Crystal & Space group & System & Theory & Remark & Result \\
\hline
MgSc2Hf & R-3m & (10-10) surface, 5.5 Å film & r²SCAN & - & E$_{surf}$ 1.36 J/m^2 \\
Si$_2$Ta & P3$_1$12, trigonal & Mn$_{\mathrm{Ta}}$ center, 1 out of 9 & r2SCAN+rVV10 & - & density of states within about 0.4 eV of the Fermi energy 0.286 states/eV per atom \\
IrAl6Si2 & P31m & - & r²SCAN & - & density of states within about 0.4 eV of the Fermi energy 0.211 states/eV per atom \\
CaGeO3 perovskite & Pnma & V substituting for Ge, 1 in 8 & r2SCAN+rVV10 & - & M$_{tot}$ per cell 1 Bohr magnetons; maximum site-projected spin moment 0.832 Bohr magnetons \\
Au$_2$PdSn$_6$ & - & (100)-oriented slab, slab thickness of about 10 Å, indexed in the ordered cell, Sn atoms nearest the surface replaced with In & LDA & - & density of states within about 0.2 eV of the Fermi energy 0.391 states/eV per atom \\
Pd$_5$Zn (10-10) surface & P-62m, hexagonal & 4.1 Å thick & MS-B86bl & - & density of states within about 0.2 eV of the Fermi energy 1.751 states/eV per atom \\
Bi$_3$S$_2$Sb$_3$Te$_7$ & P1, triclinic & - & PET-OMat-S+D3(BJ) (machine-learned potential) & doubtful; without LO-TO splitting & maximum zone-center phonon frequency (no LO-TO splitting) 220 1/cm \\
MgY2Ni9 & R3m & - & SevenNet-0 (machine-learned potential) & - & V/N 13.9 Å³ per atom \\